DFT results

LAK on r2SCAN geometries run on Ta-substituted α-Ga2O3 (R-3c) ([Ta] = 2.6×10²¹ cm⁻³, 6.25% of Ga sites), periodic array of neutral dopants, at the undoped r2SCAN lattice, no spin-orbit coupling (remark: not checked against measurements; dopant states pin the Fermi level, so the carrier count is an estimate) finished: average energy of the next-to-lowest majority-spin Ta d band within the conduction band, from the valence band edge = 5.73 eV, second-lowest majority-spin Ta d conduction-band level bottom above the VBM = 5.63 eV, maximum energy of the second-lowest majority-spin Ta d level within the conduction band above the VBM = 5.78 eV, electron occupancy of the next-to-lowest majority-spin Ta d level lying in the conduction band = 0.0 %, Ta site projection of the second-lowest spin-majority Ta d-derived conduction-band state = 73 %